Simulation summary

diamond-cubic Ge (space group #227), interstitial H atom, lowest-energy structure taken separately for each charge / HSE06 / relaxation volume for q = +1, EF at the VBM: 12.5 Å^3 / relaxation volume (charge state +1, electron reservoir at the CBM): 20.7 Å^3 / ∂E^f/∂ε_biax, (001) plane, tensile ε > 0, q = +1, EF = VBM: -74 meV/% / strain sensitivity of the defect formation energy under [110] uniaxial tensile stress, signed minimum over orientations (q = +1, Fermi level at VBM): -50 meV/% / formation energy change per unit tensile strain under [110] uniaxial stress, highest value over orientations, q = +1, EF at the valence band maximum: -22 meV/%
fluorite-type CoSi₂ (space group #225), Pt atom occupying a Co lattice site / PBEsol (remark: not checked against measurements) / relaxation volume: 9.0 Å^3 / rate of change of formation energy with (001) in-plane biaxial tensile strain: -85 meV/% / formation energy change per unit tensile strain under [100] uniaxial stress: -26 meV/%
α-Al₂O₃, Zn atom occupying an Al lattice site, lowest-energy structure taken separately for each charge / HSE06 (remark: not checked against measurements) / V_rel (q = 0): 4.5 Å^3
monoclinic ordered Hf₀.₅Zr₀.₅O₂ (space group #7), vacancy on the Zr sublattice complexed with a F atom occupying an O lattice site, alloy with ordered site occupancies, energetically preferred defect structure taken separately for each charge / DD-r²SCAN (remark: not checked against measurements) / relaxation volume for q = -1, EF at the VBM: 4.6 Å^3 / relaxation volume (charge state -1, electron reservoir at the CBM): 2.4 Å^3 / ∂E^f/∂ε_biax, (001) plane, tensile ε > 0, q = -1, EF = VBM: 24 meV/% / rate of change of formation energy with axial tensile strain, stress applied along [100] only, charge -1, electron chemical potential at the valence band maximum: 81 meV/%
alpha-quartz SiO2 (space group P3221), S on O's site next to a vacancy of O, in the lowest form on its migration path / PBEsol (remark: a rival form or path lies close; not checked against measurements) / V_rel (q = 0): 7.9 Å^3
cubic Mo₃Al (space group #223), one Cl atom captured by the Al monovacancy, nearest neighbors of Cl: 11 Mo / r2SCAN (remark: rough, from a coarse k-mesh) / relaxation volume: 2.4 Å^3
trigonal Ni₂Al₃ (space group #164), one H atom captured by the Ni monovacancy, nearest neighbors of H: 2 Al / r2SCAN (remark: rough, from a coarse k-mesh) / relaxation volume: -0.2 Å^3
wurtzite AlN (space group P63mc), Ti on Al's site next to interstitial H, in its lowest form at each charge / r2SCAN (remark: the pair may not be bound; not checked against measurements) / relaxation volume for q = +2, EF at the VBM: 6.3 Å^3 / relaxation volume (charge state +2, electron reservoir at the CBM): 19.8 Å^3 / ∂E^f/∂ε_biax, (001) plane, tensile ε > 0, q = +2, EF = VBM: 60 meV/% / strain sensitivity of the defect formation energy under [100] uniaxial tensile stress, signed minimum over orientations (q = +2, Fermi level at VBM): -7 meV/% / formation energy change per unit tensile strain under [100] uniaxial stress, highest value over orientations, q = +2, EF at the valence band maximum: 39 meV/%
4H-SiC, interstitial Zn atom, in the lowest-lying minimum on its diffusion path / r2SCAN (remark: not checked against measurements) / relaxation volume for q = +2, EF at the VBM: 12.5 Å^3 / relaxation volume (charge state +2, electron reservoir at the CBM): 13.2 Å^3
rutile SnO₂ (space group #136), interstitial C atom, in the lowest-lying minimum on its diffusion path / PBEsol (remark: a rival form or path lies close; not checked against measurements) / relaxation volume for q = +4, EF at the VBM: 8.4 Å^3 / relaxation volume (charge state +4, electron reservoir at the CBM): 42.7 Å^3
CuAu-I ordered InGaAs2 (space group P-4m2), P on As's site next to a vacancy of As, an ordered alloy, in the lowest form on its migration path / r2SCAN (remark: a rival form or path lies close; not checked against measurements) / relaxation volume for q = +1, EF at the VBM: -14.1 Å^3 / relaxation volume (charge state +1, electron reservoir at the CBM): 1.3 Å^3
hexagonal close-packed Ti, substitutional Pd impurity / RPBE (remark: the same calculation in PBEsol missed its lab check) / relaxation volume: -3.7 Å^3 / rate of change of formation energy with (001) in-plane biaxial tensile strain: 35 meV/% / formation energy change per unit tensile strain under [100] uniaxial stress: 11 meV/%
CuAl (space group C2/m), interstitial F, cell with β = 125° / r2SCAN / Ω_rel (supercell size: 240 sites): 11.4 Å^3 / minimum interatomic distance between the defect atom and Al: 1.80 Å / Bader net charge of the fluorine atom forming the defect: -1.03 e
InGaZnO4 (space group P2/m), vacancy of O next to a vacancy of Zn, with its cations ordered, in its lowest form at each charge / HSE06 (remark: not checked against measurements) / relaxation volume for q = +1, EF at the VBM: 1.5 Å^3 / relaxation volume (charge state +1, electron reservoir at the CBM): 5.2 Å^3
monoclinic ZrO₂ (space group #14), Cu atom occupying a Zr lattice site, lowest-energy structure taken separately for each charge / HSE06 (remark: not checked against measurements) / relaxation volume for q = -2, EF at the VBM: 1.9 Å^3 / relaxation volume (charge state -2, electron reservoir at the CBM): 3.0 Å^3
HfO2 (space group Pca21), S on O's site next to a vacancy of O, in the lowest form on its migration path / HSE06 (remark: a rival form or path lies close; not checked against measurements) / relaxation volume for q = +2, EF at the VBM: 13.0 Å^3 / relaxation volume (charge state +2, electron reservoir at the CBM): 15.8 Å^3